{"formula": "Pt6Ni5Al", "sg": "No. 12", "xc": "BEEF-vdW", "remark": "doubtful: it includes the strain energy of another functional's geometry", "formation energy [eV atom⁻¹]": -0.24}